Computed values

With HSE06 hybrid DFT, we obtain for an O vacancy with added 2 H near the interface of amorphous HfO2 on amorphous SiO2 (2.0 Å into the amorphous HfO2 from interface 1) (remark: one site in one model) a total spin magnetisation in charge state +1 of 1 Bohr magnetons and a Hirshfeld spin moment of the Hf atom carrying the most spin, charge state +1 of 0.33 Bohr magnetons. With r2SCAN+rVV10, we obtain for an unsupported 16-cation-layer (011) slab cleaved from ferroelectric o-Hf0.5Zr0.5O2 (Pca21) (P ∥ c, alternating Hf/Zr planes, unpassivated) (remark: not checked against measurements; it may have no barrier to the lower form; only metastable) a bond length averaged over cation layer 7 counting inward from the face toward which the polarization points of 2.127 Å, a bond length averaged over cation layer 8 counting inward from the face toward which the polarization points of 2.124 Å, a bond length averaged over cation layer 9 counting inward from the face toward which the polarization points of 2.127 Å, a bond length averaged over cation layer 10 counting inward from the face toward which the polarization points of 2.124 Å, a bond length averaged over cation layer 11 counting inward from the face toward which the polarization points of 2.127 Å and a bond length averaged over cation layer 12 counting inward from the face toward which the polarization points of 2.125 Å.